First-principles data

At the DFT (r2SCAN) level, Be1 Hg2 Te3 (#156) shows an E_form of -0.20 eV atom⁻¹.
According to SevenNet-l3i5 (machine-learned potential), Ag2 Cl3 Cs1 (#63) has an E_form of -1.01 eV atom⁻¹.
At the DFT (PBEsol) level, O1 Sr1 Te1 Zn1 (#186) shows an E_form of -1.65 eV atom⁻¹.
According to PET-OMat-S (machine-learned potential), ordered Hf2Fe2IrRhAl0.5In1.5 (#42) has an E_form of -0.48 eV atom⁻¹.